First-principles data

Within transition-state theory with Eckart tunneling on ωB97M-V//ωB97X-D3(BJ), the bimolecular gas-phase abstraction step H + WOCl₄ → WOCl₃ + HCl (remark: not checked against measurements; strong spin-orbit coupling is left out) is found to have a log10 rate constant (cm3 molecule-1 s-1, 100 °C, high-P limit) of -12.0, a log10 rate constant (cm3 molecule-1 s-1, 200 °C, high-P limit) of -11.6, a log10 rate constant (cm3 molecule-1 s-1, 300 °C, high-P limit) of -11.2 and a log10 rate constant (cm3 molecule-1 s-1, 400 °C, high-P limit) of -11.0.

Within r2SCAN+rVV10, t-phase ZrO₂ (P42/nmc) with 6.25% Gd (cation-site basis) and 1.56% compensating O vacancies (O-site basis) (clamped to the polar phase's (001) plane at 0% biaxial strain, in its own lowest orientation, one quasi-random Zr30Gd2O63 cell) is found to have a CN_eff(Gd) of 7.7, an average bond length of Gd of 2.347 Å, a CN_eff(Zr) of 6.5, an average bond length of Zr of 2.151 Å, a CN_eff(O) of 3.3 and an average bond length of O of 2.160 Å.

the reaction Al(Cp)* → Al* + (Cp)* on Al-terminated θ-CuAl2(001) precovered with 10.9 Al per nm² (1.46 nm² cell) was studied in RPBE//rev-vdW-DF2 (remark: the surface itself rearranges), where its activation barrier relative to the adsorbed reactant equals 0.78 eV.

A C atom (in C4H13N2OZr; bonded to 3 H and N; one of 4 alike) of the adsorbed product of the step O-Zr(NMe2)3* + H2O → O-Zr(NMe2)2(OH)* + HNMe2 (earlier: Zr(NMe2)4 binds at O-H and loses NMe2 as HNMe2) on hydroxylated monoclinic ZrO2(-111), with 4.5 bridging OH per nm² (coverage 0.75 per nm²) was studied in PBEsol ΔSCF on r2SCAN+rVV10 geometries (remark: its lab check passed, but had no case like this; the product may have lower forms), where its carbon 1s ionisation energy referred to the adsorbate-free surface's vacuum level after calibration against a single measured line equals 290.03 eV.

the decomposition of surface-bound MoOCl₄ to surface-bound MoOCl₃ and chlorine adatom on Mo(321) was studied in RPBE//rev-vdW-DF2 (remark: it probably has a faster way to split; further bonds break past the saddle), where its activation barrier relative to the adsorbed reactant equals 0.05 eV and its energy of the activated complex relative to the reactant in the gas phase equals -4.60 eV.

the gas-phase dissociative ionization e⁻ + SiCl3(OCH2CF3) → SiCl2(OCH2CF3)⁺ (rearranged) + Cl + 2 e⁻ was studied in PBE0-D3(BJ)//ωB97X-D3(BJ) (remark: not checked against measurements), where its thermodynamic threshold (T = 0 K) equals 11.45 eV.

Within optB88-vdW//rev-vdW-DF2, atomic B adsorbate/Ru(101̄1) system (remark: the same calculation in rev-vdW-DF2 missed its lab check) is found to have an E_f (vs. BH₃(g), H₂(g)) of -2.01 eV.

Within LC-ωPBE-D3(BJ)/SMD//B3LYP-D4, the reaction H₂O₂ + SiH(OH)₃ → H₂O + Si(OH)₄ in aqueous solution (undissociated molecules at 1 mol/L in pure water, no explicit solvent) (remark: checked against only a few measurements) is found to have a Gibbs free energy of reaction at 25 °C of -446.7 kJ/mol.

Within optB88-vdW//rev-vdW-DF2, the reaction SiH2* → SiH* + H* on Si-terminated IrSi(011) (axes b < a < c) (remark: the same calculation in rev-vdW-DF2 missed its lab check; no saddle, as the path falls straight to the products) is found to have an activation energy along the proposed path, from the adsorbed reactant of 0.55 eV.

the gas-phase dissociative ionization e⁻ + Ti(NEtMe) → Ti⁺ + NEtMe + 2 e⁻ was studied in CCSD(T)//ωB97X-D3(BJ) (remark: not checked against measurements; a ground state's spin is unsure), where its thermodynamic threshold (T = 0 K) equals 9.91 eV.

The reaction O-H* + Si(nPr)Cl3 → O-Si(nPr)Cl2* + HCl (Si(nPr)Cl3 = trichloro(propyl)silane) on methylated amorphous SiO₂ with 2.8 Si-CH₃/nm² and 1.4 OH/nm² (model of SiOCH) (1.45 nm² cell) was studied in ωB97M-V//r2SCAN+rVV10 (remark: not checked against measurements; one patch of a glass that a learned potential made; the slab may have a lower form), where its reaction energy before product desorption, relative to the separated reactants equals -0.97 eV, its overall energy change of reaction from isolated reactants to isolated products equals -0.66 eV and its energy of desorption of the volatile product equals 0.31 eV.

the gas-phase dissociative electron attachment e⁻ + SiHClBrI → SiHClI⁻ + Br was studied in B2GP-PLYP-D3(BJ)//ωB97X-D3(BJ) (remark: not checked against measurements), where its thermodynamic threshold (T = 0 K) equals 1.31 eV.

gaseous GaBr3(NCMe) (name: (acetonitrile)tribromogallium) was studied in r2SCAN-D4//ωB97X-D3(BJ) (remark: not checked against measurements), where its vertical IP equals 9.10 eV, its IE_ad equals 8.95 eV, its AEA (anion consists of loosely bound fragments) equals 1.76 eV and its vertical photodetachment energy of the anion (loosely associated fragments) equals 3.69 eV.

An In atom (with a share of the trapped electrons; neighbours O at 2.03, 2.13, 2.44 and 2.56 Å; nearest metal In at 2.98 Å; 3.06 Å from the defect) at interstitial H (charge -1; as a hydroxyl; nearest metals Zn at 2.4 Å, Zn at 2.4 Å, Zn at 2.4 Å, Zn at 2.9 Å and Zn at 3.0 Å) in InGaZnO₄ in the amorphous state was studied in r²SCAN (remark: not checked against measurements; a learned potential made the glass; metals trap two of the electrons, and in HSE06 such forms are almost never as stable as charge +1; includes a lasting rearrangement of the glass; without the cell's charged background, about 0.2 eV higher per unit of positive charge; with the core hole its sign may differ), where its In 1s XPS binding energy shift (initial-state approximation) referenced to the mean of all In sites in the defect-free film equals 0.03 eV and its In 1s BE shift (initial state only, same atom, defective minus pristine) equals 0.10 eV.

Within ωB97M-V//ωB97X-D3(BJ), gaseous CoO(OH)2 (name: dihydroxooxocobalt) (remark: not checked against measurements; unsure, as CCSD(T) disagrees; spin-contaminated) is found to have an IP_ad (cation rearranges during geometry optimization) of 9.42 eV.

gaseous Sn(SiH3)⁻ (triplet, anion of: (silyl)tin) was studied in B2GP-PLYP-D3(BJ)//ωB97X-D3(BJ) (remark: the singlet is spin-contaminated, so the true gap is probably about twice this), where its singlet–triplet splitting ΔEST (singlet minus triplet, no ZPE) equals 0.22 eV.